Calculated properties

LAK predicts that YSbO3 (space group R3m) has a mean electron effective mass of 0.65 electron masses.